At the PET-MAD-S 1.6 (machine-learned potential) level, tellurium at the phosphorus position (next to 2 P and 2 W) in WP4 [C2/c, no. 15] (1 out of 24) shows a substitution energy E_sub of 2.08 eV. At the r2SCAN level, manganese at the silicon position in A15 Cr3Si (1 out of 8) shows a substitution energy E_sub of 2.08 eV. At the HSE06 level, tungsten at the aluminum position (next to 8 Al and 4 Ti) in r-TiAl2 (1 out of 16) (remark: doubtful: it includes the strain energy of another functional's geometry) shows a substitution energy E_sub of 1.04 eV. At the PBEsol level, indium at the magnesium position in Mg4CuGa [I422, no. 97] (1 out of 16) shows a substitution energy E_sub of -0.10 eV. At the optB88-vdW level, antimony at the bismuth position in Sc4BiSe2 [P21/m, no. 11] (1 out of 4) (remark: doubtful: it includes the strain energy of another functional's geometry) shows a substitution energy E_sub of -0.63 eV. At the HSE06 level, antimony at the phosphorus position (next to 1 B) in Al2BP2As [P3m1, no. 156] (1 out of 18) (remark: doubtful: it includes the strain energy of another functional's geometry) shows a substitution energy E_sub of 2.21 eV. According to HSE06, gallium at the niobium position in Nb3Te [Pm-3n, no. 223] (1 out of 24) (remark: doubtful) has a substitution energy E_sub of 1.59 eV. According to r2SCAN, tin at the germanium position in SrAuCuGe2 [I-4m2, no. 119] (1 out of 10) has a substitution energy E_sub of 0.04 eV. At the PBEsol level, silicon at the gallium position in V4NiGaC2 [P-6m2, no. 187] (1 out of 4) shows a substitution energy E_sub of -0.11 eV. According to SevenNet-l3i5 (machine-learned potential), gold at the nickel position in Ag3Cu2NiSn2 [P-4m2, no. 115] (1 out of 4) has a substitution energy E_sub of -0.25 eV. According to LDA, tungsten at the vanadium position in KVCl6 [F-43m, no. 216] (1 out of 4) (remark: doubtful) has a substitution energy E_sub of 0.37 eV. At the r2SCAN level, iodine at the selenium position in a sheet of Sn2S3Se (1 out of 6) (remark: doubtful) shows a substitution energy E_sub of 0.32 eV.